Computed values

Crystal; Space group; Case; Method; Formation energy [eV]
KNaHgTe2; I-4m2; neutral Hg-on-Te antisite, 25-atom cell, from the pure elements; MACE-MPA-0 (machine-learned potential); 0.9